First-principles data

- Pd_Ti in C49-TiSi$_2$(021) (Si termination, site depth 4.2 Å), axes a < c < b: r²SCAN+rVV10 on rescaled rev-vdW-DF2 geometries (remark: the same calculation in rev-vdW-DF2 missed its lab check on pure metals; the real surface would probably be partly covered by its own adatoms) substitutional energy of Pd at the Ti site (μ_Pd and μ_Ti from the pure solids) 2.81 eV, segregation energy relative to the equivalent site 4.5 Å below the surface (negative if this site is favored) 0.13 eV
- Sc in place of one Al atom 4.0 Å below the Al-terminated Al3Ti(110) surface: r²SCAN+rVV10 on rescaled rev-vdW-DF2 geometries (remark: the same calculation in rev-vdW-DF2 missed its lab check on pure metals) substitutional energy of Sc at the Al site (μ_Sc and μ_Al from the pure solids) 0.66 eV
- Zr substituting for one Si atom at a depth of 3.1 Å in Si-terminated PtSi(011), indexed with b < a < c: BEEF-vdW on rescaled rev-vdW-DF2 geometries (remark: the same calculation in rev-vdW-DF2 missed its lab check on pure metals) substitutional energy of Zr at the Si site (μ_Zr and μ_Si from the pure solids) -0.16 eV, segregation energy relative to the equivalent site 5.1 Å below the surface (negative if this site is favored) -0.50 eV
- H in place of one Mo atom 4.6 Å below the Si-terminated hexagonal MoSi2(10-11) surface, H sits at the side of the vacancy, whose formation is included: rev-vdW-DF2 (remark: this method missed its lab check on pure metals) defect formation energy of substitutional H at Mo site, referenced to gaseous ½ H$_2$ and elemental solid Mo 3.44 eV
- one Zr atom filling a single Co vacancy 2.1 Å beneath the Al/Co-terminated (110) facet of CoAl: rev-vdW-DF2 (remark: this method missed its lab check on pure metals) energy to replace one cobalt atom with zirconium, using solid zirconium and ferromagnetic solid cobalt as reservoirs 1.16 eV, segregation energy relative to the equivalent site 4.1 Å below the surface (negative if this site is favored) -1.60 eV
- Li-for-Hf substitution in amorphous Hf$_{41}$Si$_{11}$N$_{48}$, arithmetic mean over sites: RPBE on r²SCAN geometries (remark: not checked against measurements; a learned potential made the glass) substitutional defect formation energy (bulk Li and bulk Hf reservoirs) 1.11 eV
- K-for-Cu substitution in amorphous Cu$_{50}$Ta$_{50}$, arithmetic mean over sites: RPBE on r²SCAN geometries (remark: not checked against measurements; a learned potential made the glass; only 2 sites gave a value) substitutional defect formation energy (bulk K and bulk Cu reservoirs) 5.11 eV
- La on Ti's site in amorphous Ti35Al15N50, mean over sites: PBEsol on r²SCAN geometries (remark: not checked against measurements; a learned potential made the glass) substitutional defect formation energy (bulk La and bulk Ti reservoirs) 1.26 eV